Q: What does DFT (PBEsol) give for the neutral O interstitial in Cs2CaSe2 [C2/c, No. 15] (30 atoms/cell)?
A: The displacement d_max of the most displaced host atom is 0.383 Å.

Q: What does DFT (r2SCAN) give for a neutral native Se interstitial in Co5Se8 [I-4m2, No. 119] (26 atoms/cell)?
A: The displacement d_max of the most displaced host atom is 1.538 Å.

Q: What does r2SCAN+rVV10 give for the neutral O vacancy (next to 2 Co and 1 Ni) in Co3NiO8 [R-3m, No. 166] (24 atoms/cell) (remark: doubtful: the cells may differ in a second way, such as a distortion that only some of them made, so their differences needn't come from the stated change)?
A: The displacement d_max of the most displaced host atom is 0.100 Å.

Q: What does DFT (PBEsol) give for the neutral O interstitial in TaCo2B4 [Immm, No. 71] (35 atoms/cell)?
A: The displacement d_max of the most displaced host atom is 0.393 Å.